First-principles data

formula	symmetry	system	functional	result
rhombohedral SrHfB2O6	R-3, #148	-	DFT-HSE06	calculated energy gap 7.1 eV
tetragonal WP	I41md, #109	-	DFT-r2SCAN	bulk elastic modulus 258 GPa
orthorhombic MoInTe2Br	Pca21, #29	-	r2SCAN+rVV10	atomic volume 29 Å³ per atom
tetragonal AlAuMg(001)	P4/nmm, #129	-	DFT-r2SCAN	surface energy 0.8 J/m²
LiIn4AlSe3S5	R3m	-	DFT-r2SCAN	r2SCAN high-frequency relative permittivity 6.55
MgAl3	R-3m	-	DFT-PBEsol	ΔE_f 0.0 eV atom⁻¹
tetragonal Cd4MgLi2SiTe8(001)	I-4m2, #119	-	r2SCAN+rVV10	surface energy 0.4 J/m²
fluorite-type Al2Cu	-	spin-orbit: if heavy	DFT-r2SCAN	ρ_ph(300 K) along the best-conducting direction (r2SCAN, SOC-corrected where applicable) 4.08 uOhm cm; resistivity anisotropy ρ_max/ρ_min (r2SCAN, with any spin-orbit correction) 1.00; electrical resistivity due to phonon scattering at 77 K in the Ziman approximation, using r2SCAN with any correction for spin-orbit interaction 0.36 uOhm cm; (1/ρ)(dρ/dT) of the phonon-limited resistivity at room temperature in r2SCAN with any SOC correction 0.405 % per K; Drude relaxation time at room temperature (r2SCAN, with any spin-orbit correction) 18.0 fs; Drude plasma energy at the r2SCAN level, with any correction for the spin-orbit interaction 8.17 eV